Within r2SCAN + SOC, HgMg₂Se₃ (Cc) is found to have a undoped Seebeck coefficient with scattering by density of states (900 K) of -924 μV/K.

Within DFT (r2SCAN), Ge₂Ru₂Y (I4/mmm) is found to have a resistivity at 300 K of 20.0 μΩ cm.

FeAl2Se3S (P1) (at 600 K) was studied in DFT (r2SCAN), where its lattice thermal conductivity equals 3.3 W/(m K), its isotopically pure lattice thermal conductivity equals 3.4 W/(m K), its lattice thermal conductivity in 100 nm grains equals 2.2 W/(m K), its lattice thermal diffusivity equals 2.0 mm²/s, its isochoric heat capacity equals 1.70 MJ/(m³ K) and its heat capacity weighted anharmonic linewidth percent of frequency equals 2.4.

SnO (Cmce) was studied in r2SCAN + SOC, where its undoped Seebeck coefficient (900 K) equals -503 μV/K.